Computed values

Within r²SCAN, Sn2AsS in R-3m is found to have a zz component of the Sn electric-field-gradient tensor in its principal axis system of 1.45 ×10²¹ V/m², a Sn quadrupolar asymmetry parameter η_Q of 0.00, a zz component of the As electric-field-gradient tensor in its principal axis system of 2.58 ×10²¹ V/m², an As quadrupolar asymmetry parameter η_Q of 0.00, an absolute value of the nuclear quadrupole coupling constant of arsenic of 19.4 MHz and a highest-frequency As NQR line of 9.72 MHz.

Pd6CuGa in P4/mmm was studied in r²SCAN, where its zz component of the Cu electric-field-gradient tensor in its principal axis system equals 0.38 ×10²¹ V/m², its Cu quadrupolar asymmetry parameter η_Q equals 0.00, its absolute value of the nuclear quadrupole coupling constant of copper equals 2.02 MHz, its highest-frequency Cu NQR line equals 1.01 MHz, its zz component of the Ga electric-field-gradient tensor in its principal axis system equals 0.14 ×10²¹ V/m² and its Ga quadrupolar asymmetry parameter η_Q equals 0.00.

Ag2ThBr6 in Pnnm was studied in r2SCAN+rVV10, where its zz component of the Ag electric-field-gradient tensor in its principal axis system equals -1.42 ×10²¹ V/m², its Ag quadrupolar asymmetry parameter η_Q equals 0.62, its zz component of the Th electric-field-gradient tensor in its principal axis system equals 4.86 ×10²¹ V/m², its Th quadrupolar asymmetry parameter η_Q equals 0.99, its absolute value of the nuclear quadrupole coupling constant of thorium equals 366 MHz and its highest-frequency Th NQR line equals 96.9 MHz.

Within r²SCAN, Y2ScPd2 in P4/mbm is found to have a zz component of the Pd electric-field-gradient tensor in its principal axis system of -4.26 ×10²¹ V/m², a Pd quadrupolar asymmetry parameter η_Q of 0.77, an absolute value of the nuclear quadrupole coupling constant of palladium of 68.0 MHz and a highest-frequency Pd NQR line of 18.7 MHz.

γ-pearl ash was studied in r²SCAN, where its zz component of the C electric-field-gradient tensor in its principal axis system equals 3.09 ×10²¹ V/m² and its C quadrupolar asymmetry parameter η_Q equals 0.03.

Within r²SCAN, KOs(PO4)2 in R-3 is found to have a zz component of the K electric-field-gradient tensor in its principal axis system of 2.58 ×10²¹ V/m², a K quadrupolar asymmetry parameter η_Q of 0.01, an absolute value of the nuclear quadrupole coupling constant of potassium of 3.77 MHz, a highest-frequency K NQR line of 1.88 MHz, a zz component of the P electric-field-gradient tensor in its principal axis system of -5.90 ×10²¹ V/m² and a P quadrupolar asymmetry parameter η_Q of 0.01.

Mg3ZnAl in C2/m was studied in r²SCAN, where its zz component of the Zn electric-field-gradient tensor in its principal axis system equals -0.95 ×10²¹ V/m², its Zn quadrupolar asymmetry parameter η_Q equals 0.93, its absolute value of the nuclear quadrupole coupling constant of zinc equals 2.81 MHz, its highest-frequency Zn NQR line equals 0.753 MHz, its zz component of the Al electric-field-gradient tensor in its principal axis system equals -0.38 ×10²¹ V/m² and its Al quadrupolar asymmetry parameter η_Q equals 0.91.

Ca(NH3)(H5BN)2 in P2_1/c was studied in r2SCAN+rVV10, where its zz component of the Ca electric-field-gradient tensor in its principal axis system equals 3.58 ×10²¹ V/m², its Ca quadrupolar asymmetry parameter η_Q equals 0.77, its absolute value of the nuclear quadrupole coupling constant of calcium equals 3.53 MHz and its highest-frequency Ca NQR line equals 0.709 MHz.

Within r²SCAN, Ba3CaSn2O9 in P-3m1 is found to have a zz component of the Ca electric-field-gradient tensor in its principal axis system of -1.37 ×10²¹ V/m², a Ca quadrupolar asymmetry parameter η_Q of 0.00, an absolute value of the nuclear quadrupole coupling constant of calcium of 1.35 MHz, a highest-frequency Ca NQR line of 0.290 MHz, a zz component of the Sn electric-field-gradient tensor in its principal axis system of 0.06 ×10²¹ V/m² and a Sn quadrupolar asymmetry parameter η_Q of 0.00.

Within r2SCAN+U, CsPuVCl6 in P312 is found to have a zz component of the Cs electric-field-gradient tensor in its principal axis system of -5.99 ×10²¹ V/m², a Cs quadrupolar asymmetry parameter η_Q of 0.08, an absolute value of the nuclear quadrupole coupling constant of cesium of 0.497 MHz, a highest-frequency Cs NQR line of 0.106 MHz, a zz component of the V electric-field-gradient tensor in its principal axis system of -0.182 ×10²¹ V/m² and a V quadrupolar asymmetry parameter η_Q of 0.65.

Within r2SCAN+rVV10, Fr2LiYbI6 in Fm-3m is found to have a zz component of the Fr electric-field-gradient tensor in its principal axis system of -0.37 ×10²¹ V/m², a Fr quadrupolar asymmetry parameter η_Q of 0.00, a zz component of the Li electric-field-gradient tensor in its principal axis system of 0.00 ×10²¹ V/m², a zz component of the I electric-field-gradient tensor in its principal axis system of 15.5 ×10²¹ V/m², an I quadrupolar asymmetry parameter η_Q of 0.17 and an absolute value of the nuclear quadrupole coupling constant of iodine of 258 MHz.

Within r2SCAN+U, CuRhAsO6 in Cc is found to have a zz component of the Cu electric-field-gradient tensor in its principal axis system of -21.5 ×10²¹ V/m², a Cu quadrupolar asymmetry parameter η_Q of 0.21, an absolute value of the nuclear quadrupole coupling constant of copper of 115 MHz, a highest-frequency Cu NQR line of 57.7 MHz, a zz component of the Rh electric-field-gradient tensor in its principal axis system of 7.01 ×10²¹ V/m² and a Rh quadrupolar asymmetry parameter η_Q of 0.21.

Within r²SCAN, SrCa3N2I2 in P3m1 is found to have a zz component of the Sr electric-field-gradient tensor in its principal axis system of 1.99 ×10²¹ V/m², a Sr quadrupolar asymmetry parameter η_Q of 0.00, an absolute value of the nuclear quadrupole coupling constant of strontium of 14.6 MHz and a highest-frequency Sr NQR line of 2.44 MHz.

Within r²SCAN, ScTa2Al4 in I4/mmm is found to have a zz component of the Sc electric-field-gradient tensor in its principal axis system of 1.21 ×10²¹ V/m², a Sc quadrupolar asymmetry parameter η_Q of 0.00, an absolute value of the nuclear quadrupole coupling constant of scandium of 6.44 MHz, a highest-frequency Sc NQR line of 1.38 MHz, a zz component of the Ta electric-field-gradient tensor in its principal axis system of -26.5 ×10²¹ V/m² and a Ta quadrupolar asymmetry parameter η_Q of 0.00.

Within r²SCAN, Mg4In4Ga in I4/mmm is found to have a zz component of the Mg electric-field-gradient tensor in its principal axis system of -0.09 ×10²¹ V/m², a Mg quadrupolar asymmetry parameter η_Q of 0.08, an absolute value of the nuclear quadrupole coupling constant of magnesium of 0.419 MHz, a highest-frequency Mg NQR line of 0.125 MHz, a zz component of the In electric-field-gradient tensor in its principal axis system of 4.26 ×10²¹ V/m² and an In quadrupolar asymmetry parameter η_Q of 0.10.

Within r²SCAN, Mn2Pd4Cu3 in C2/m is found to have a zz component of the Mn electric-field-gradient tensor in its principal axis system of 1.67 ×10²¹ V/m², a Mn quadrupolar asymmetry parameter η_Q of 0.77, an absolute value of the nuclear quadrupole coupling constant of manganese of 13.3 MHz and a highest-frequency Mn NQR line of 3.66 MHz.

CaSO4·2H2O in C2/c was studied in r2SCAN+rVV10, where its zz component of the Ca electric-field-gradient tensor in its principal axis system equals 1.45 ×10²¹ V/m², its Ca quadrupolar asymmetry parameter η_Q equals 0.94, its absolute value of the nuclear quadrupole coupling constant of calcium equals 1.43 MHz, its highest-frequency Ca NQR line equals 0.277 MHz, its zz component of the S electric-field-gradient tensor in its principal axis system equals -0.19 ×10²¹ V/m² and its S quadrupolar asymmetry parameter η_Q equals 0.99.

RbP2IO8 in C2/m was studied in r²SCAN, where its zz component of the Rb electric-field-gradient tensor in its principal axis system equals -4.18 ×10²¹ V/m², its Rb quadrupolar asymmetry parameter η_Q equals 0.22, its absolute value of the nuclear quadrupole coupling constant of rubidium equals 13.5 MHz, its highest-frequency Rb NQR line equals 6.80 MHz, its zz component of the P electric-field-gradient tensor in its principal axis system equals -5.47 ×10²¹ V/m² and its P quadrupolar asymmetry parameter η_Q equals 0.11.

Hf2Ti3Sb2 in C2/m was studied in r²SCAN, where its zz component of the Hf electric-field-gradient tensor in its principal axis system equals 13.8 ×10²¹ V/m², its Hf quadrupolar asymmetry parameter η_Q equals 0.66, its absolute value of the nuclear quadrupole coupling constant of hafnium equals 1121 MHz, its highest-frequency Hf NQR line equals 229 MHz, its zz component of the Sb electric-field-gradient tensor in its principal axis system equals 8.50 ×10²¹ V/m² and its Sb quadrupolar asymmetry parameter η_Q equals 0.38.

Within r2SCAN+U+rVV10, VCl2F in C2/m is found to have a zz component of the V electric-field-gradient tensor in its principal axis system of -8.46 ×10²¹ V/m², a V quadrupolar asymmetry parameter η_Q of 0.26, an absolute value of the nuclear quadrupole coupling constant of vanadium of 10.6 MHz, a highest-frequency V NQR line of 2.26 MHz, a zz component of the F electric-field-gradient tensor in its principal axis system of 11.5 ×10²¹ V/m² and a F quadrupolar asymmetry parameter η_Q of 0.44.

Ba5Sb3O in I4/mcm was studied in r2SCAN+rVV10, where its zz component of the O electric-field-gradient tensor in its principal axis system equals -0.41 ×10²¹ V/m², its O quadrupolar asymmetry parameter η_Q equals 0.04, its absolute value of the nuclear quadrupole coupling constant of oxygen equals 0.255 MHz and its highest-frequency O NQR line equals 0.077 MHz.

Within r²SCAN, Sc2SiSb in Cmcm is found to have a zz component of the Si electric-field-gradient tensor in its principal axis system of -2.69 ×10²¹ V/m², a Si quadrupolar asymmetry parameter η_Q of 0.60, a zz component of the Sb electric-field-gradient tensor in its principal axis system of 3.51 ×10²¹ V/m², a Sb quadrupolar asymmetry parameter η_Q of 0.57, an absolute value of the nuclear quadrupole coupling constant of antimony of 46.1 MHz and a highest-frequency Sb NQR line of 13.1 MHz.

Within r²SCAN, Ca2Rh3CuAs4 in P-4m2 is found to have a zz component of the Ca electric-field-gradient tensor in its principal axis system of -0.51 ×10²¹ V/m², a Ca quadrupolar asymmetry parameter η_Q of 0.63, an absolute value of the nuclear quadrupole coupling constant of calcium of 0.504 MHz, a highest-frequency Ca NQR line of 0.103 MHz, a zz component of the Cu electric-field-gradient tensor in its principal axis system of 1.02 ×10²¹ V/m² and a Cu quadrupolar asymmetry parameter η_Q of 0.00.

Within r²SCAN, BeCdSi2As4 in I-4 is found to have a zz component of the Be electric-field-gradient tensor in its principal axis system of 0.124 ×10²¹ V/m², a Be quadrupolar asymmetry parameter η_Q of 0.00, an absolute value of the nuclear quadrupole coupling constant of beryllium of 0.158 MHz, a highest-frequency Be NQR line of 0.079 MHz, a zz component of the Cd electric-field-gradient tensor in its principal axis system of 0.46 ×10²¹ V/m² and a Cd quadrupolar asymmetry parameter η_Q of 0.00.